DFT results

With transition-state theory on optB88-vdW//r2SCAN+rVV10 (no better than guessing on published processes), we obtain for the initial uptake of methoxo(methyl)bis(methylcyclopentadienyl)hafnium after the inhibitor acetylacetone (enol) (100 Pa; a layer with a one-molecule gap in each cell wherever it stays) on bare Cu(111) versus amorphous HfO2 with 6.7 OH per nm² (precursor at 10 Pa) (remark: r2SCAN+rVV10 missed its lab check on sticking probabilities; first steps on ideal surfaces, not a film's selectivity; one patch of a glass that a learned potential made; the limits are for a further step that takes 1 s or no time; this approach missed its lab check on selectivity; uptake on Cu(111) is rough; uptake on HfO2 is rough) a lower limit of log10 of the uptake rate on Cu(111) over that on HfO2 (150 °C) of 7.7, a lower limit of log10 of the uptake rate on Cu(111) over that on HfO2 (250 °C) of 6.5, a lower limit of log10 of the uptake rate on Cu(111) over that on HfO2 (350 °C) of 5.7, a upper limit of log10 of the uptake rate on Cu(111) over that on HfO2 (150 °C) of 15.9, a upper limit of log10 of the uptake rate on Cu(111) over that on HfO2 (250 °C) of 13.1 and a upper limit of log10 of the uptake rate on Cu(111) over that on HfO2 (350 °C) of 11.3.